Simulation summary

Calculations on a 2D slab of Bi₂O₂BrI (P4mm) (1-layer) with LDA (remark: doubtful) yield an IP of 6.5 eV.
With rev-vdW-DF2, we obtain for a slab model of the (101̄0) surface of CaBi (approx. thickness 13 Å, Mg instead of the outermost Ca) a mean density of states in a window of roughly ±0.2 eV centred on EF of 0.499 states/eV per atom.
Calculations on Sb_{Se} (next to 3 Cd and 1 Mg) in MgCd₆ZnSe₈ (P4̄2m) (1/16 substitution) with HSE06 yield a calculated energy of the lowest unoccupied state relative to the highest occupied state of 0.000 eV.
Calculations on a neutral Al vacancy (site 8 of 9) in Pt4NiCuAl9 (Cm) (45-atom cell, from the pure elements) with HSE06 (remark: doubtful: it includes the strain energy of another functional's geometry) yield a formation energy of 2.1 eV.
With r2SCAN+D3(BJ), we obtain for a 2D slab of HfSbTe₄ (C2/m) (layer count 2) a cleaving energy of 0.3 J/m^2.
With r²SCAN, we obtain for neutral V_{Sn} in Hf₂SnSb₃ (P4̄m2) (24-atom supercell) a mean density of states in a window of roughly ±0.4 eV centred on EF of 0.340 states/eV per atom.
Calculations on F_{O} (site 4 of 4) in K₆CuSi₂O₈ (P1̄) (1/16 substitution) with r²SCAN yield a calculated energy of the lowest unoccupied state relative to the highest occupied state of 0.939 eV.
With evGW0@r2SCAN, we obtain for Ca_{Sr} in cubic STO (Pm3̄m) (1/8 substitution) (remark: doubtful: the cell's symmetry or starting geometry may have kept it from a lower structure) a calculated largest Eg near the Fermi energy of 3.149 eV and a calculated energy of the lowest unoccupied state relative to the highest occupied state of 3.149 eV. Measurements on undoped SrTiO3 (cubic perovskite, Pm-3m) find a band gap of 3.3 eV (indirect, approximate).
Calculations on neutral V_{Se} (site 4 of 5) in Sn₃Ge₂Se₁₀ (P1̄) (30-atom supercell, elemental reference states) with SG4 (remark: doubtful: it includes the strain energy of another functional's geometry) yield a formation energy of 1.0 eV.
Calculations on neutral Mg_{Cu} in Mg₄Au₃Cu (R3̄m) (32-atom supercell) with GGA-PBEsol yield a mean density of states in a window of roughly ±0.4 eV centred on EF of 0.295 states/eV per atom.
With GGA-PBEsol, we obtain for W_{Co} in CsCl-type cobalt monosilicide (Pm3̄m) (3.7% W-doped) a mean density of states in a window of roughly ±0.4 eV centred on EF of 0.697 states/eV per atom, a spin polarisation of the electronic states near the Fermi level of -23.07 %, a total spin magnetic moment of the cell of 9.724 μ_B and a maximum atom-resolved spin moment of 0.399 μ_B.
With r²SCAN, we obtain for U₂Pd₂Sn (P4/mbm) (remark: doubtful: it includes the strain energy of another functional's geometry) a ΔHf of -0.5 eV per atom.
With GGA-PBEsol, we obtain for Mg_{W} in tetragonal calcium tungstate (1/8 substitution) a total spin magnetic moment of the cell of 4 μ_B and a maximum atom-resolved spin moment of 0.710 μ_B.
Calculations on Pb_{Si} in Sc₅Si₃ (P6₃/mcm) (1/12 substitution) with r²SCAN yield an a-axis lattice constant of 7.939 Å, a lattice parameter c of 5.866 Å, a ⟨dNN⟩ (dopant site, 11-fold coordination) of 3.061 Å and a ΔV/V (per-atom volumes) of 1.903 %.
With GGA-PBEsol, we obtain for an Au₈CuGe₂(010) slab (C2/m) (film 5.3 angstroms in thickness) a mean nearest-neighbor separation of 2.637 Å, a film thickness t from the outermost nuclear positions of 4.016 Å and a shortest nearest-neighbor distance of 2.466 Å.
Calculations on neutral Nb_{Mo} (site 1 of 2) in NbMo₂ReS₈ (Pmm2) (24-atom supercell) with EV93 yield a mean density of states in a window of roughly ±0.4 eV centred on EF of 0.322 states/eV per atom.
Calculations on I_{S} (site 2 of 2) in YAgS₂ (P2₁2₁2₁) (1/16 substitution) with HSE06 yield a ΔE_sub of 2.1 eV.
With optB88-vdW, we obtain for Nb₂TiC₃ (C2/m) a mean density of states in a window of roughly ±0.4 eV centred on EF of 0.348 states/eV per atom.
With GGA-PBEsol, we obtain for a slab model of the (100) surface of BaPt₂Zn₄ (approximately 8 Å thick, indexed in the ordered unit cell, with Cd on the outermost Zn sites) a mean density of states in a window of roughly ±0.2 eV centred on EF of 0.355 states/eV per atom.
Calculations on CePd₂In₈ (C2/m) with GGA-PBEsol yield a crystallographic density Dx of 8.508 g/cm^3, a mean nearest-neighbor separation of 2.762 Å, an a-axis lattice constant of 12.69 Å, a b lattice parameter of 4.818 Å, a lattice parameter c of 9.461 Å and a conventional unit cell angle β of 120.9 °.
With r²SCAN, we obtain for Ti₄InAg₅Al₆ (Fmmm) a ΔHf of -0.2 eV per atom.
With GGA-PBEsol, we obtain for an Y₃Ni₂Zn(101) slab (P4/mmm) (film 9.7 angstroms in thickness) a surface energy σ of 1.6 J/m^2.
Calculations on Cs6Na2Pb7Sb (P1) (far pair) with r2SCAN+rVV10 (remark: doubtful) yield a pair binding energy (negative = bound) of 0.106 eV.
Calculations on FeCo₄Ni₈ (C2/m) with GGA-PBEsol yield a mean density of states in a window of roughly ±0.4 eV centred on EF of 1.140 states/eV per atom, a spin polarisation of the electronic states near the Fermi level of -62.22 % and a maximum atom-resolved spin moment of 2.643 μ_B.